Computed values

## (001)-oriented FeB surface (Cmcm), thickness t = 5.9 Å
r²SCAN results
magnetic moment per atom: 0.89 μB per atom

## Ba2MnO3 (C2/c), (001) surface, 19.0 Å film
HSE03 results
remark: not the ground state
magnetic moment per atom: 0.83 μB per atom